DFT results

* SrCd3S4 (P4/mmm): r²SCAN volume per atom 22.2 Å3/atom
* Al5As2Sb3 (R3m): LAK computed direct gap E_g,dir 1.195 eV
* LaPtGa3 (I4mm): GGA-PBEsol elastic constant C33 150.3 GPa, elastic constant C44 43.14 GPa, VRH Poisson's ratio 0.329, longitudinal sound velocity v_l (polycrystalline) 4.044 km/s, aggregate shear-wave velocity V_S 2.040 km/s, θ_D^el 252.5 K
* Sr4AlGa3O10 (Fmm2): HSE computed energy gap 3.68 eV